Q: What does DFT-r2SCAN give for the (201) surface of brannerite-type O6V2Zn?
A: The ionization energy is 8.5 eV.

Q: What does DFT-r2SCAN give for monoclinic O5Ti2V (space group #15)?
A: The free path beyond which half of the heat is carried at 300 K by the Boltzmann equation in r2SCAN is 57.5 nm and the share of the heat-carrying phonons' scattering that is by four-phonon collisions at 300 K by the Boltzmann equation in r2SCAN is 4.5 %.